Simulation summary

HSE06 on r²SCAN geometries run on amorphous InGaZnO4, O atom (bonded to 2 In, 1 Ga and 1 Zn; 3.33 Å from the defect) at interstitial H (charge +1; as a hydroxyl; nearest metals Ga at 2.5 Å, Zn at 2.5 Å, Zn at 2.7 Å, Ga at 2.8 Å and Ga at 3.0 Å) (remark: such values missed their lab check; a learned potential made the glass; includes a lasting rearrangement of the glass) finished: ¹⁷O QCC (C_Q) = -3.03 MHz